{"formula": "clean Mo(110) surface after uptake of 3.6 Br atoms/nm²", "case": "0.84 nm² cell", "xc": "RPBE//r²SCAN+rVV10", "remark": "r2SCAN+rVV10 missed its lab check on level shifts", "work function [eV]": 4.13, "work function shift with respect to the unmodified surface [eV]": -0.25}
{"formula": "NH₂/CoSi₂(110), Co/Si-terminated surface", "case": "1.21 nm² cell", "xc": "rev-vdW-DF2", "remark": "the surface itself rearranges; at best metastable in rev-vdW-DF2; a forced packing, past saturation", "electron work function at a surface coverage of 14.8 nm⁻² [eV]": 2.46, "layer-averaged Bader charge of the adsorbates at a surface density of 14.8 nm⁻² [e]": -0.71}
{"formula": "Rh", "sg": "Fm-3m", "case": "free-standing 0.76 nm thick (100) film, 4 atomic layers, with 6.9 Cl atoms/nm² adsorbed in an ordered layer on the top face", "xc": "PBEsol on rescaled r²SCAN geometries", "remark": "this method missed its lab check on elements' work functions", "average work function of the top and bottom surfaces [eV]": 5.37}
{"formula": "clean Ni(110) surface after uptake of 8.8 H atoms/nm²", "case": "0.68 nm² cell", "xc": "RPBE//r²SCAN+rVV10", "remark": "its electronic state is in doubt; r2SCAN+rVV10 missed its lab check on level shifts", "work function [eV]": 4.43, "work function shift with respect to the unmodified surface [eV]": 0.12}
{"formula": "initially bare (100) surface of TiN after replacing 2.8 N per nm² with 3 F each", "case": "0.71 nm² cell", "xc": "r²SCAN+rVV10", "remark": "a rebuilt layer, which a real surface needn't reach", "work function [eV]": 3.73, "work function shift with respect to the unmodified surface [eV]": 0.93}
{"formula": "Br-adatom-covered C49-TiSi₂(021) (Si-terminated, axes a < c < b)", "case": "1.36 nm² cell", "xc": "rev-vdW-DF2", "remark": "the surface itself rearranges", "electron work function at a surface coverage of 8.8 nm⁻² [eV]": 5.34, "layer-averaged Bader charge of the adsorbates at a surface density of 8.8 nm⁻² [e]": -0.58, "electron work function at a surface coverage of 9.6 nm⁻² [eV]": 5.30, "layer-averaged Bader charge of the adsorbates at a surface density of 9.6 nm⁻² [e]": -0.58}
{"formula": "Sn (single atom) / free-standing pristine 1L 1H-NbS₂", "case": "where it lands, in a periodic sheet of 48 atoms", "xc": "rev-vdW-DF2", "E_vac − E_F on the atom's side [eV]": 5.46}
{"formula": "layer of Nb adatoms on the Si-terminated (101̄2) surface of NbSi₂", "case": "1.53 nm² cell", "xc": "rev-vdW-DF2", "remark": "the surface itself rearranges; lies above a mixture of thinner and denser layers in rev-vdW-DF2; may be far too high, as forms that rebuild the surface were set aside", "electron work function at a surface coverage of 3.9 nm⁻² [eV]": 3.92, "layer-averaged Bader charge of the adsorbates at a surface density of 3.9 nm⁻² [e]": 0.60, "electron work function at a surface coverage of 9.1 nm⁻² [eV]": 3.96, "layer-averaged Bader charge of the adsorbates at a surface density of 9.1 nm⁻² [e]": 0.39, "electron work function at a surface coverage of 10.4 nm⁻² [eV]": 3.99, "layer-averaged Bader charge of the adsorbates at a surface density of 10.4 nm⁻² [e]": 0.34}
{"formula": "adlayer of Cp on N-terminated ε-TaN(10-11)", "case": "1.96 nm² cell", "xc": "rev-vdW-DF2", "electron work function at a surface coverage of 0.5 nm⁻² [eV]": 4.00, "layer-averaged Bader charge of the adsorbates at a surface density of 0.5 nm⁻² [e]": -0.98, "electron work function at a surface coverage of 1.0 nm⁻² [eV]": 3.73, "layer-averaged Bader charge of the adsorbates at a surface density of 1.0 nm⁻² [e]": -0.72, "electron work function at a surface coverage of 1.5 nm⁻² [eV]": 3.56, "layer-averaged Bader charge of the adsorbates at a surface density of 1.5 nm⁻² [e]": -0.84}
{"formula": "NiSi", "sg": "Pnma", "case": "free-standing 0.84 nm thick (001) film, 12 atomic layers, both faces Si-terminated and cut 0.59 Å above the next Ni layer, with 5.9 H atoms/nm² adsorbed in an ordered layer on the top face", "xc": "PBEsol on rescaled r²SCAN geometries", "remark": "this method missed its lab check on elements' work functions", "average work function of the top and bottom surfaces [eV]": 4.68}
{"formula": "clean Ag(100)", "case": "1.33 nm² cell", "xc": "RPBE//r²SCAN+rVV10", "work function [eV]": 4.05}
{"formula": "cubic copper (Cu)", "sg": "Fm3̄m, cubic", "case": "free-standing [111] nanowire (d = 0.48 nm), 10 atoms per repeat", "xc": "PBEsol on rescaled r²SCAN geometries", "remark": "this method missed its lab check on elements' work functions; partly reconstructed from the ideal cut; may not be converged in k-points", "work function [eV]": 4.37}
{"formula": "CH₃C/W(110)", "case": "1.14 nm² cell", "xc": "rev-vdW-DF2", "electron work function at a surface coverage of 7.0 nm⁻² [eV]": 3.92, "layer-averaged Bader charge of the adsorbates at a surface density of 7.0 nm⁻² [e]": -0.93, "electron work function at a surface coverage of 8.8 nm⁻² [eV]": 3.98, "layer-averaged Bader charge of the adsorbates at a surface density of 8.8 nm⁻² [e]": -0.89, "electron work function at a surface coverage of 9.7 nm⁻² [eV]": 3.91, "layer-averaged Bader charge of the adsorbates at a surface density of 9.7 nm⁻² [e]": -0.88}
{"formula": "adlayer of atomic Sc on Sc/Si-terminated ScSi(010) (axes c < a < b)", "case": "1.16 nm² cell", "xc": "rev-vdW-DF2", "remark": "lies above a mixture of thinner and denser layers in rev-vdW-DF2", "electron work function at a surface coverage of 3.4 nm⁻² [eV]": 3.13, "electron work function at a surface coverage of 8.6 nm⁻² [eV]": 3.21}
{"formula": "CN-covered Si-terminated TiSi(210) surface (cell axes b < c < a)", "case": "0.97 nm² cell", "xc": "rev-vdW-DF2", "remark": "lies above a mixture of thinner and denser layers in rev-vdW-DF2", "electron work function at a surface coverage of 10.3 nm⁻² [eV]": 7.99, "layer-averaged Bader charge of the adsorbates at a surface density of 10.3 nm⁻² [e]": -0.93}
{"formula": "an adlayer of NH on Al-terminated γ-TiAl(110)", "case": "1.37 nm² cell", "xc": "rev-vdW-DF2", "remark": "the surface itself rearranges; may be far too high, as forms that rebuild the surface were set aside", "electron work function at a surface coverage of 15.3 nm⁻² [eV]": 3.63}
{"formula": "clean Ir(111) surface after uptake of 15.7 H atoms/nm²", "case": "0.76 nm² cell", "xc": "RPBE//r²SCAN+rVV10", "remark": "r2SCAN+rVV10 missed its lab check on level shifts", "work function [eV]": 4.80, "work function shift with respect to the unmodified surface [eV]": -0.56}
{"formula": "fully strained (unrelaxed in-plane) epitaxial Pb layer on Zr(0001)", "case": "1 monolayer", "xc": "r²SCAN+rVV10", "remark": "the slab's magnetism may be an artefact", "work function [eV]": 4.52, "closest film–substrate contact to Zr, first film layer [angstrom]": 3.31, "magnitude of the Hirshfeld spin population N↑ − N↓ per atom in the top layer [Bohr magnetons]": 0.00}
{"formula": "tetragonal copper dialuminide (CuAl₂)", "sg": "I4/mcm, tetragonal", "case": "free-standing [001] nanowire (d = 0.96 nm), 24 atoms per repeat, as Al16Cu8", "xc": "RPBE on rescaled r²SCAN geometries", "remark": "this method missed its lab check on elements' work functions; partly reconstructed from the ideal cut", "work function [eV]": 4.22}
{"formula": "CN adlayer on Si-terminated Mo₃Si(110)", "case": "1.35 nm² cell", "xc": "rev-vdW-DF2", "remark": "the surface itself rearranges; at best metastable in rev-vdW-DF2", "electron work function at a surface coverage of 11.8 nm⁻² [eV]": 8.14, "layer-averaged Bader charge of the adsorbates at a surface density of 11.8 nm⁻² [e]": -0.94, "electron work function at a surface coverage of 12.6 nm⁻² [eV]": 8.01, "layer-averaged Bader charge of the adsorbates at a surface density of 12.6 nm⁻² [e]": -1.02, "electron work function at a surface coverage of 14.8 nm⁻² [eV]": 8.73, "layer-averaged Bader charge of the adsorbates at a surface density of 14.8 nm⁻² [e]": -0.95}
{"formula": "cubic ruthenium aluminide (RuAl)", "sg": "Pm3̄m, cubic", "case": "free-standing (110) nanofilm (thickness 1.9 nm), 9 atomic layers, with 7.9 N atoms/nm² adsorbed in an ordered layer on the top face", "xc": "PBEsol on rescaled r²SCAN geometries", "remark": "this method missed its lab check on elements' work functions", "average work function of the top and bottom surfaces [eV]": 5.26}
{"formula": "cubic rhodium aluminide (RhAl)", "sg": "Pm3̄m, cubic", "case": "free-standing [100] nanowire (d = 0.58 nm), 6 atoms per repeat, as Al3Rh3", "xc": "PBEsol on rescaled r²SCAN geometries", "remark": "this method missed its lab check on elements' work functions", "work function [eV]": 4.11}
{"formula": "cubic cobalt (Co)", "sg": "Fm3̄m, cubic", "case": "free-standing [100] nanowire (d = 0.48 nm), 6 atoms per repeat", "xc": "r²SCAN on rescaled PBEsol geometries", "remark": "this method missed its lab check on elements' work functions", "work function [eV]": 3.83}
{"formula": "clean Al(100) surface after uptake of 18.9 O atoms/nm²", "case": "1.27 nm² cell", "xc": "RPBE//r²SCAN+rVV10", "remark": "a rebuilt layer, which a real surface needn't reach; r2SCAN+rVV10 missed its lab check on level shifts", "work function [eV]": 3.39, "work function shift with respect to the unmodified surface [eV]": -0.85}